PBEsol+SOC predicts that Ba2V3O9 (P2_1, #4) has a largest spin moment on one atom of 0.915 μB and a largest orbital moment on one atom, in size of 0.038 μB.
HSE06 predicts that GdMnO3 (Pnma) (remark: not the ground state) has a largest spin moment on one atom of 6.942 μB.
HSE06 gives BaOsF6(11-20) (R-3m, #166) (3.8 Å thick layer) a largest spin moment on one atom of 1.244 μB.
r²SCAN gives a substitutional Ni impurity at the Co site in LaCo2 (Fd-3m, #227) (1 out of 16) a largest spin moment on one atom of 1.020 μB.
r²SCAN gives sodium nickel oxide(010) (P2_1/c, #14) (4.5 Å thick layer) a largest spin moment on one atom of 1.162 μB.
r²SCAN+D3(BJ)-ATM gives Ga12Al2CN13 (C2, #5) (remark: doubtful: the moment doesn't fit the electron count, so bands are partly filled on this k-mesh) a largest spin moment on one atom of 0.311 μB.
r²SCAN gives a substitutional C impurity at the O site (next to 2 Sn) in pyrochlore lanthanum stannate (1 out of 28) (remark: doubtful: two programs disagree under PBEsol) a largest spin moment on one atom of 1.190 μB.
TASK gives a substitutional Sb impurity at the Ni site (6-fold site) in Ni2Mo3O8 (P6_3mc, #186) (1 out of 4) (remark: doubtful: the cells may differ in a second way, such as a distortion that only some of them made, so their differences needn't come from the stated change) a largest spin moment on one atom of 1.662 μB.
r²SCAN gives a substitutional As impurity at the O site (site 2 of 3) in h-ferroferric oxide (Cmcm, #63) (1 out of 24) a largest spin moment on one atom of 3.882 μB.
HSE06 predicts that a substitutional Ge impurity at the Cr site in L12 CrPt3 (Pm-3m, #221) (1 out of 8) has a largest spin moment on one atom of 3.456 μB.
HSE06 predicts that LaIrSbO6 (P312) has a largest spin moment on one atom of 0.754 μB.
r²SCAN+rVV10 gives Cs4RuO4 (C2/m, #12) a largest spin moment on one atom of 1.122 μB.